First-principles data

Formula, Functional, Result
Pnma BaSi2O5(100) on P63mc PbI2(0001) [4H polytype], r2SCAN+rVV10, separation work 0.21 J/m²; shortest distance across the interface 3.31 angstrom; interface dipole barrier -0.19 eV
tetragonal ZnF2(100) deposited on tetragonal BaTiO3(110), r2SCAN+rVV10, separation work 1.78 J/m²; shortest distance across the interface 1.93 angstrom; interface dipole barrier 1.07 eV
orthorhombic CaSO4(001) deposited on hexagonal LiO(0001), r2SCAN+rVV10, separation work 0.50 J/m²; shortest distance across the interface 1.97 angstrom; interface dipole barrier 1.26 eV
P63/mmc MoS2(0001) on Pnma CuSbS2(001), r2SCAN+rVV10, separation work 0.30 J/m²; shortest distance across the interface 3.38 angstrom; interface dipole barrier 0.25 eV
hexagonal Be(0001) deposited on cubic Pd(111), r2SCAN+rVV10, separation work 4.69 J/m²; shortest distance across the interface 2.14 angstrom; contact potential difference Φ(film) − Φ(substrate) 0.07 eV
orthorhombic YF3(101) deposited on InSe(0001) [P63/mmc], r2SCAN+rVV10, separation work 0.31 J/m²; shortest distance across the interface 2.86 angstrom; interface dipole barrier 0.31 eV
orthorhombic YCrO3(100) deposited on trigonal Te(10-10), r2SCAN+rVV10, separation work 0.50 J/m²; shortest distance across the interface 2.50 angstrom; interface dipole barrier -0.03 eV
orthorhombic PdF4(110) deposited on orthorhombic AlInN2(010) [wurtzite (10-10)], r2SCAN+rVV10, separation work 1.96 J/m²; shortest distance across the interface 1.52 angstrom; interface dipole barrier 3.91 eV